LDA run on Sn3PtTe8 [C2/m] finished: volume = 28 Å³ per atom